First-principles data

Formula; Symmetry; System; Theory; Remark; Result
monoclinic BaSr₂Mn₂Si₄O₁₄; C2, no. 5; -; r2SCAN+U; without LO-TO splitting; highest Γ-point phonon frequency 1032 1/cm
triclinic Ba₂Cu₇(AsO₄)₆; P1̄, no. 2; at 300 kelvin; DFT (r2SCAN); -; "cubic anharmonic force as a percentage of the harmonic force at classical thermal displacements 16; Γ_4ph as a percentage of Γ_total for heat-carrying phonons 16; percent of lattice heat conduction due to interband phonon tunneling 24"
chalcopyrite MgGeP₂; -; n-type conduction; r2SCAN + SOC; -; "S (600 K, doping 1e+18 cm⁻³) -610 μV/K; S (600 K, doping 1e+19 cm⁻³) -412 μV/K; S (600 K, doping 1e+20 cm⁻³) -223 μV/K; S (600 K, doping 1e+21 cm⁻³) -91 μV/K"
9M-BaIrO₃; -; -; DFT (r2SCAN); "has imaginary modes; without LO-TO splitting"; highest Γ-point phonon frequency 641 1/cm
rhombohedral Zn₃In₂Te₆; R3, no. 146; at 600 kelvin; r2SCAN+rVV10; -; "κph 1.6 W/(m K); isotope-pure lattice thermal conductivity (LTC) 1.6 W/(m K); lattice thermal conductivity of a polycrystal with 100 nm grains 1.0 W/(m K); phonon thermal diffusivity 1.2 mm²/s; heat capacity at constant volume (Cv) 1.30 MJ/(m³ K); heat-capacity-weighted relative anharmonic linewidth (% of phonon frequency) 3.8"
wurtzite CuI; -; -; r2SCAN+rVV10 and r2SCAN; -; "elastic tensor component C11 68.3 GPa; elastic tensor component C12 39.1 GPa; elastic tensor component C13 31.7 GPa; elastic tensor component C33 85.5 GPa; elastic tensor component C44 12.7 GPa"
orthorhombic HoSeF; Pnma, no. 62; at 600 kelvin; DFT (r2SCAN); -; "κph 2.1 W/(m K); isotope-pure lattice thermal conductivity (LTC) 2.1 W/(m K); lattice thermal conductivity of a polycrystal with 100 nm grains 1.7 W/(m K); phonon thermal diffusivity 1.1 mm²/s; heat capacity at constant volume (Cv) 1.93 MJ/(m³ K); heat-capacity-weighted relative anharmonic linewidth (% of phonon frequency) 6.9"
orthorhombic Ba₂ZnSe₃; Pnma, no. 62; -; r2SCAN+rVV10 and r2SCAN; -; "strongest infrared line wavenumber 128 1/cm; highest infrared intensity among the vibrational modes 387 km/mol; sum of IR intensities 1144 km/mol; max. polar LO freq. 226 1/cm"